Zr$_6$Si$_2$P (P$\bar{6}$2m) by AM05 → cell volume per atom 18.8 Å³ per atom
La2TaNb3Co4 (C222) by SG4 → cell volume per atom 18.2 Å³ per atom